Calculated properties

At the DFT-r2SCAN level, the neutral Sr vacancy (VSr) in tetragonal ordered SrPd2As1.5Sb0.5 (No. 115) (relative to the pure elements, supercell of 30 atoms) shows a defect formation enthalpy ΔH_f of 3.9 eV.
At the DFT-r2SCAN level, the neutral In vacancy (VIn) (next to 4 As) in tetragonal In4NAs3 (No. 115) (relative to the pure elements, supercell of 32 atoms) (remark: doubtful) shows a defect formation enthalpy ΔH_f of 3.3 eV.
According to DFT-r2SCAN, a neutral Cu-on-Co antisite defect (CuCo) in monoclinic CoAgCu (No. 12) (relative to the pure elements, supercell of 36 atoms) has a defect formation enthalpy ΔH_f of -0.2 eV.
At the vdW-DF2 level, the neutral Sn vacancy (VSn) in trigonal Cd2SnS2Se (No. 156) (relative to the pure elements, supercell of 24 atoms) (remark: doubtful: it includes the strain energy of another functional's geometry) shows a defect formation enthalpy ΔH_f of 0.4 eV.
At the PET-OMat-S (machine-learned potential) level, a neutral Cu-on-Al antisite defect (CuAl) in tetragonal Ti2Ir2CoCuAl2 (No. 115) (relative to the pure elements, supercell of 32 atoms) shows a defect formation enthalpy ΔH_f of 1.5 eV.
According to DFT (LDA), the neutral Pb vacancy (VPb) (next to 2 S, 3 Se and 1 Te) in triclinic Pb6S2Se3Te (No. 2) (relative to the pure elements, supercell of 36 atoms) (remark: doubtful: it includes the strain energy of another functional's geometry) has a defect formation enthalpy ΔH_f of 2.4 eV.
According to r2SCAN+SOC, the neutral Ir vacancy (VIr) in tetragonal Ir2Zn2B (No. 127) (relative to the pure elements, supercell of 40 atoms) has a defect formation enthalpy ΔH_f of 1.5 eV.
At the DFT-r2SCAN level, the neutral Na vacancy (VNa) in cubic Fr2NaAsBr6 (No. 225) (relative to the pure elements, supercell of 40 atoms) shows a defect formation enthalpy ΔH_f of 3.8 eV.